{"compound": "NH2-terminated α-cristobalite SiO2(101) at 4.9 NH2 nm⁻²", "system": "etch step (*O)SiF3 + HF(g) + NH3(g) → *OH + NH3(g) + SiF4(g) (HF breaking the last Si-O back bond, with NH3 as the proton's relay; once the site has reacted with 2 HF), periodic slab with a lateral area of 1.63 nm²", "method": "transition-state theory on rev-vdW-DF2//r²SCAN+rVV10", "remark": "r2SCAN+rVV10 missed its lab check on barriers; the products lie above the transition state; the surface is metastable, as it has a lower form", "log10 of the rate constant of crossing the barrier in s⁻¹ (from an intermediate, 25 °C)": 4.2, "log10 of the rate constant of crossing the barrier in s⁻¹ (from an intermediate, 250 °C)": 8.2, "log10 of the rate constant of crossing the barrier in s⁻¹ (from an intermediate, 600 °C)": 10.4}